Simulation summary

1. Pt₂S₂SeTe [Cm, No. 8], Bi_{Pt} (next to 1 S, 2 Se and 3 Te), 1 of 12 replaced: LDA density of states within about 0.4 eV of the Fermi energy 0.234 states/eV per atom
2. Mg₂Pt₃Pd₈ [P1̄, No. 2], neutral Pt_{Pd} (next to 2 Mg, 8 Pd and 2 Pt), 26 atoms per supercell: vdW-DF-cx density of states within about 0.4 eV of the Fermi energy 1.095 states/eV per atom
3. Pd₂CuAl₃ [P3̄m1, No. 164], neutral Va_{Al} (14-fold site), 36 atoms per supercell: GGA-PBEsol density of states within about 0.4 eV of the Fermi energy 0.254 states/eV per atom
4. SrNiSn2Ge [I4mm]: BEEF-vdW density of states within about 0.4 eV of the Fermi energy 0.332 states/eV per atom